First-principles data

an In dangling bond (backed by two P and one O) with added F near the interface of Al2O3 on In-terminated InP(001), 0.4 Å into the InP from interface 1, the upper cation-terminated (001) face of InP against Al2O3 | r²SCAN (remark: one site in one model; the site was built around H, so may be tight; a lower structure may be missing; the passivant also bonds to other atoms; not checked against measurements) | binding energy (positive if bound) relative to interstitial F 9.1 Å into the InP (Fermi level at the CBM of InP): 1.35 eV